DFT results

When an O atom (bonded to 1 In and 2 Ga; 2.62 Å from the defect) at interstitial H (charge -1; as a hydroxyl; nearest metals Ga at 2.3 Å, Zn at 2.5 Å, In at 2.6 Å, Ga at 3.1 Å and In at 3.1 Å) in amorphous In-Ga-Zn-O (In:Ga:Zn = 2:3:1) is calculated with HSE06 on r²SCAN geometries (remark: such values missed their lab check; a learned potential made the glass; metals trap two of the electrons, and in HSE06 such forms are almost never as stable as charge +1; includes a lasting rearrangement of the glass), the ¹⁷O quadrupole coupling constant (C_Q) is 6.12 MHz.
We ran r2SCAN on an O atom (bonded to 2 In and 1 Ga; 2.89 Å from the defect) at interstitial H (charge -1; as a hydroxyl; nearest metals In at 2.7 Å, In at 2.9 Å, Ga at 3.1 Å, Ga at 3.2 Å and In at 3.2 Å) in amorphous In-Ga-Zn oxide (In:Ga:Zn = 1:2:1) (remark: such values missed their lab check; a learned potential made the glass; metals trap two of the electrons, and in HSE06 such forms are almost never as stable as charge +1; includes a lasting rearrangement of the glass) and found that its ¹⁷O quadrupole coupling constant (C_Q) is 5.54 MHz and its electric-field-gradient (EFG) asymmetry η is 0.57.
We ran r2SCAN on an O atom (bonded to 1 Ga and 3 Zn; 3.50 Å from the defect) at an O vacancy holding one H (charge +1; as H on metal; the missing O was bonded to 1 Ga and 2 Zn; nearest metals Zn at 2.0 Å, Ga at 2.1 Å, Zn at 2.3 Å, Ga at 2.9 Å and Ga at 3.2 Å) in a-Ga-Zn-O (cation ratio Ga:Zn = 1:1) (remark: such values missed their lab check; a learned potential made the glass) and found that its ¹⁷O quadrupole coupling constant (C_Q) is -2.12 MHz and its electric-field-gradient (EFG) asymmetry η is 0.52.
When an O atom (bonded to 3 In and 1 Zn; 3.47 Å from the defect) at interstitial H (charge +1; as a hydroxyl; nearest metals Ga at 2.4 Å, Zn at 2.4 Å, Zn at 2.7 Å, In at 3.0 Å and In at 3.2 Å) in amorphous In-Ga-Zn-O (In:Ga:Zn = 3:1:1) is calculated with HSE06 on r²SCAN geometries (remark: such values missed their lab check; a learned potential made the glass), the ¹⁷O quadrupole coupling constant (C_Q) is -2.31 MHz.
When an O atom (bonded to 2 In and 1 Ga; 3.91 Å from the defect) at interstitial H (charge -1; as a hydroxyl; nearest metals Zn at 2.3 Å, Zn at 2.4 Å, Zn at 2.5 Å, Zn at 2.6 Å and In at 2.8 Å) in amorphous In-Ga-Zn oxide (In:Ga:Zn = 2:1:3) is calculated with LAK on r²SCAN geometries (remark: such values missed their lab check; a learned potential made the glass; metals trap two of the electrons, and in HSE06 such forms are almost never as stable as charge +1; includes a lasting rearrangement of the glass), the ¹⁷O quadrupole coupling constant (C_Q) is 4.17 MHz.
When an O atom (bonded to 3 In and 1 Zn; 2.92 Å from the defect) at an O vacancy holding one H (charge +1; as H on metal; the missing O was bonded to 3 In and 1 Zn; nearest metals Zn at 2.0 Å, In at 2.1 Å, In at 2.2 Å, In at 2.8 Å and In at 3.5 Å) in a-In-Zn-O (cation ratio In:Zn = 2:1) is calculated with HSE06 on r²SCAN geometries (remark: such values missed their lab check; a learned potential made the glass), the ¹⁷O quadrupole coupling constant (C_Q) is -1.91 MHz.
When an O atom (bonded to 3 Ga; 2.85 Å from the defect) at an O vacancy (charge 0; the missing O was bonded to 2 Ga and 1 Zn; nearest metals Ga at 1.4 Å, Ga at 1.7 Å, Zn at 2.3 Å, Ga at 3.1 Å and Ga at 3.1 Å) in a-Ga-Zn-O (cation ratio Ga:Zn = 2:1) is calculated with LAK on r²SCAN geometries (remark: such values missed their lab check; a learned potential made the glass), the ¹⁷O quadrupole coupling constant (C_Q) is 5.76 MHz.
We ran r2SCAN on an O atom (bonded to 2 In and 1 Ga; 2.89 Å from the defect) at interstitial H (charge -1; as H on metal; nearest metals Ga at 1.7 Å, In at 1.9 Å, Ga at 3.1 Å, Ga at 3.2 Å and In at 3.2 Å) in a-In-Ga-O (cation ratio In:Ga = 1:2) (remark: such values missed their lab check; a learned potential made the glass; usually not the lowest form at this charge; includes a lasting rearrangement of the glass) and found that its ¹⁷O quadrupole coupling constant (C_Q) is 3.81 MHz and its electric-field-gradient (EFG) asymmetry η is 0.43.
We ran HSE06 on r²SCAN geometries on an O atom (bonded to 1 In and 2 Ga; 3.11 Å from the defect) at interstitial H (charge -1; as a hydroxyl; nearest metals Ga at 2.2 Å, Ga at 2.7 Å, Ga at 2.7 Å, Ga at 2.8 Å and In at 3.0 Å) in amorphous In-Ga-Zn oxide (In:Ga:Zn = 1:4:1) (remark: such values missed their lab check; a learned potential made the glass; metals trap two of the electrons, and in HSE06 such forms are almost never as stable as charge +1; includes a lasting rearrangement of the glass) and found that its ¹⁷O quadrupole coupling constant (C_Q) is 4.83 MHz.
We ran LAK on r²SCAN geometries on an O atom (bonded to 2 In and 2 Zn; 3.75 Å from the defect) at an O vacancy holding one H (charge +1; as H on metal; the missing O was bonded to 2 In, 1 Ga and 1 Zn; nearest metals Ga at 1.8 Å, Zn at 2.1 Å, In at 2.2 Å, In at 2.5 Å and In at 3.4 Å) in amorphous In-Ga-Zn-O (In:Ga:Zn = 3:2:1) (remark: such values missed their lab check; a learned potential made the glass) and found that its ¹⁷O quadrupole coupling constant (C_Q) is -1.61 MHz.
When an O atom (bonded to 1 Ga and 2 Zn; 3.85 Å from the defect) at an O vacancy holding two H (charge +2; as one H on metal and a hydroxyl; the missing O was bonded to 3 Ga; nearest metals Ga at 1.6 Å, Ga at 2.6 Å, Ga at 3.0 Å, Ga at 3.3 Å and Ga at 3.3 Å) in a-Ga-Zn-O (cation ratio Ga:Zn = 5:1) is calculated with LAK on r²SCAN geometries (remark: such values missed their lab check; a learned potential made the glass), the ¹⁷O quadrupole coupling constant (C_Q) is 4.82 MHz.
We ran LAK on r²SCAN geometries on an O atom (bonded to 4 In; 3.50 Å from the defect) at an O vacancy (charge +2; the missing O was bonded to 3 In; nearest metals In at 2.3 Å, In at 2.4 Å, In at 2.4 Å, In at 3.2 Å and In at 3.5 Å) in a-In-Zn-O (cation ratio In:Zn = 5:1) (remark: such values missed their lab check; a learned potential made the glass) and found that its ¹⁷O quadrupole coupling constant (C_Q) is 2.61 MHz.
We ran r2SCAN on an O atom (bonded to 3 In and 1 Ga; 2.71 Å from the defect) at an O vacancy with one H 3.5 Å away (charge -1; as H on metal; the missing O was bonded to 3 In and 1 Ga; the metals nearest to the vacant site are In at 1.6 Å, In at 1.8 Å, In at 2.2 Å, Zn at 3.5 Å and Ga at 3.6 Å) in InGaZnO4 in the amorphous state (remark: such values missed their lab check; a learned potential made the glass; metals trap two of the electrons, and in HSE06 such forms are almost never as stable as charge +1) and found that its ¹⁷O quadrupole coupling constant (C_Q) is 4.97 MHz and its electric-field-gradient (EFG) asymmetry η is 0.81.
When an O atom (bonded to 1 In and 3 Zn; 3.18 Å from the defect) at an O vacancy holding two H (charge 0; as two H on metals; the missing O was bonded to 2 In and 2 Zn; nearest metals Zn at 1.9 Å, In at 2.4 Å, Zn at 2.6 Å, In at 2.8 Å and Zn at 3.0 Å) in a-In-Zn-O (cation ratio In:Zn = 1:2) is calculated with r2SCAN (remark: such values missed their lab check; a learned potential made the glass), the ¹⁷O quadrupole coupling constant (C_Q) is -2.38 MHz and the electric-field-gradient (EFG) asymmetry η is 0.70.
We ran LAK on r²SCAN geometries on an O atom (bonded to 1 Ga and 2 Zn; to 1 Ga and 3 Zn without the defect; 3.77 Å from the defect) at interstitial H (charge -1; as a hydroxyl; nearest metals Zn at 2.4 Å, Zn at 2.4 Å, Zn at 2.4 Å, Zn at 2.7 Å and Ga at 2.9 Å) in amorphous Ga-Zn oxide (Ga:Zn = 1:2) (remark: such values missed their lab check; a learned potential made the glass; it may ionize in a larger cell; metals trap two of the electrons, and in HSE06 such forms are almost never as stable as charge +1; includes a lasting rearrangement of the glass) and found that its ¹⁷O quadrupole coupling constant (C_Q) is 3.19 MHz.
We ran r²SCAN with semicore states on an O atom (bonded to 3 In and 1 Ga at 1.83 to 2.36 Å) in amorphous In-Ga oxide (In:Ga = 2:1) (defect-free, quenched sample 7) (remark: such values missed their lab check; a learned potential made the glass) and found that its ¹⁷O quadrupole coupling constant (C_Q) is 4.19 MHz.
We ran r2SCAN on an O atom (bonded to 3 Ga and 1 Zn; 2.98 Å from the defect) at an O vacancy holding two H (charge 0; as two H on metals; the missing O was bonded to 1 Ga and 3 Zn; nearest metals Zn at 1.7 Å, Zn at 2.0 Å, Ga at 2.3 Å, Zn at 2.9 Å and Ga at 3.2 Å) in amorphous In-Ga-Zn-O (In:Ga:Zn = 1:3:2) (remark: such values missed their lab check; a learned potential made the glass; the sign means little, as η is near 1) and found that its ¹⁷O quadrupole coupling constant (C_Q) is 2.67 MHz and its electric-field-gradient (EFG) asymmetry η is 0.93.
When an O atom (bonded to 3 Ga; 3.96 Å from the defect) at interstitial H (charge -1; as a hydroxyl; nearest metals Ga at 2.3 Å, Ga at 2.5 Å, Ga at 2.6 Å, Ga at 2.7 Å and Ga at 2.7 Å) in a-In-Ga-O (cation ratio In:Ga = 1:5) is calculated with LAK on r²SCAN geometries (remark: such values missed their lab check; a learned potential made the glass; metals trap two of the electrons, and in HSE06 such forms are almost never as stable as charge +1; includes a lasting rearrangement of the glass), the ¹⁷O quadrupole coupling constant (C_Q) is 2.65 MHz.
When an O atom (bonded to 1 Ga and 2 Zn; 3.49 Å from the defect) at an O vacancy holding two H (charge 0; as two H on metals; the missing O was bonded to 1 Ga and 3 Zn; nearest metals Ga at 1.6 Å, Zn at 2.1 Å, Zn at 2.2 Å, Zn at 2.7 Å and Zn at 3.4 Å) in amorphous In-Ga-Zn-O (In:Ga:Zn = 1:3:6) is calculated with HSE06 on r²SCAN geometries (remark: such values missed their lab check; a learned potential made the glass; the sign means little, as η is near 1), the ¹⁷O quadrupole coupling constant (C_Q) is -5.26 MHz.